First-principles data

r²SCAN run on hexagonal CaCu5 (#191), +1.5% biaxial strain in the (0001) plane, other dimensions held (remark: doubtful) finished: energy relative to the unstrained cell = 3.343 meV/atom
GGA-PBE run on tetragonal ordered ZnSe0.5Te0.5 (#115), +2% uniaxial strain along [110], other dimensions held finished: energy relative to the unstrained cell = 2.023 meV/atom, uniaxial stress, positive in tension = 1.373 GPa
GGA-PBEsol run on monoclinic NiPtAg6Cu8 (#6), -1.2% biaxial strain in the (010) plane (remark: doubtful) finished: energy relative to the unstrained cell = 2.715 meV/atom
DFT-LDA run on 1T-HfS2 (P-3m1), -0.5% biaxial strain in the (0001) plane finished: energy relative to the unstrained cell = 0.667 meV/atom, mean in-plane stress, positive in tension = -0.910 GPa
PET-MAD-S 1.6 (machine-learned potential) run on PtBiSb (R3), -1% biaxial strain in the (0001) plane finished: energy relative to the unstrained cell = 2.492 meV/atom, mean in-plane stress, positive in tension = -1.656 GPa
PET-OMat-S (machine-learned potential) run on monoclinic WMo2Ni2 (#12), -2% uniaxial strain along [100] finished: energy relative to the unstrained cell = 5.430 meV/atom, uniaxial stress, positive in tension = -6.388 GPa
DFT-LDA run on HfZr3O8 (P-42m), +2% biaxial strain in the (001) plane finished: energy relative to the unstrained cell = 7.940 meV/atom, mean in-plane stress, positive in tension = 7.056 GPa
rigid-ion Morse (force field) run on rutile SnO2 (#136), +2% uniaxial strain along [100], other dimensions held finished: energy relative to the unstrained cell = 4.395 meV/atom, uniaxial stress, positive in tension = 5.809 GPa
MACE-MPA-0 (machine-learned potential) run on monoclinic CoNi2Cu (#10), -2.4% uniaxial strain along [010], other dimensions held finished: energy relative to the unstrained cell = 7.507 meV/atom, uniaxial stress, positive in tension = -9.361 GPa
Stillinger-Weber (force field) run on HgCdSeTe (Pmm2), -4.5% biaxial strain in the (010) plane, other dimensions held finished: energy relative to the unstrained cell = 45.28 meV/atom, mean in-plane stress, positive in tension = -5.631 GPa
PET-OMAD-S (machine-learned potential) run on orthorhombic Ba2CaHf3O9 (#38), +2.4% uniaxial strain along [100], other dimensions held finished: energy relative to the unstrained cell = 7.535 meV/atom, uniaxial stress, positive in tension = 6.904 GPa
GGA-PBEsol run on HgZn2SeTe2 (P3m1), +3% biaxial strain in the (10-10) plane finished: energy relative to the unstrained cell = 12.26 meV/atom, mean in-plane stress, positive in tension = 2.317 GPa
vdW-DF-C09 run on Cd4ZnTe5 (Imm2), -1% biaxial strain in the (001) plane finished: energy relative to the unstrained cell = 0.848 meV/atom, mean in-plane stress, positive in tension = -0.397 GPa
GGA-PBEsol run on orthorhombic WMo2Si6 (#21), -0.8% uniaxial strain along [001] finished: energy relative to the unstrained cell = 1.064 meV/atom, uniaxial stress, positive in tension = -3.119 GPa
r²SCAN run on ThSbTe (P4/nmm), -2% biaxial strain in the (100) plane finished: energy relative to the unstrained cell = 8.732 meV/atom, mean in-plane stress, positive in tension = -2.305 GPa
GGA-PBEsol run on tetragonal ordered PbSe0.5Te0.5 (#99), +0.5% uniaxial strain along [001] finished: energy relative to the unstrained cell = 0.173 meV/atom, uniaxial stress, positive in tension = 0.368 GPa